Computed values

rhombohedral CaGe$_3$Se$_4$ [R3] by B3LYP => total magnetic moment per atom 0.00 Bohr magnetons per atom
orthorhombic B$_{24}$C$_4$MgMn [Imm2], temperature: 300 by DFT (r2SCAN) => 4ph scattering rate Γ$_{4ph}$ normalised by the total rate for heat-carrying modes at room temperature (BTE with r2SCAN force constants) 5.5 %, r2SCAN BTE mean free path Λ$_{50}$ at 50% thermal conductivity accumulation at room temperature 36.6 nm